Simulation summary

CHC(C)N on the mixed cobalt/silicon-terminated CoSi2 (110) surface by rev-vdW-DF2 => C-N bond length of the adsorbed species 1.34 angstrom
SiH3N(CH3)2 on N(CH3)2-covered, Si-terminated NbSi2(10-12) (N(CH3)2 coverage 3.9 nm⁻²), in-plane cell area 1.53 nm² by rev-vdW-DF2 (remark: an adsorbed state may be short-lived) => C-N bond length of the adsorbed species 1.45 angstrom, N-Si bond length of the adsorbed species 1.73 angstrom, length of the longest Si-H bond within the adsorbed species 1.50 angstrom